First-principles data

compound & symmetry & system & functional & remark & result \\
\hline
Ca3AsIBr2 & P4/mmm & - & WC & - & hole eff. mass (directional harmonic avg.) 0.335 m_0 \\
yuanjiangite (AuSn) & - & [11-20] axis strained uniaxially by +0.5% & SOGGA & doubtful: the k-mesh, or the interpolation on it, may be too coarse & energy difference ΔE with respect to the unstrained lattice -0.012 meV/atom; longitudinal stress in uniaxial tension (+) or compression (−) 0.085 GPa \\
VIrNi & P63/mmc & - & PBEsol+SOC & - & density of states within about 0.2 eV of the Fermi energy 0.949 states/eV per atom \\
In2PSb & Pmc21 & - & DFT-HSE06 & - & calculated energy gap 0.48 eV \\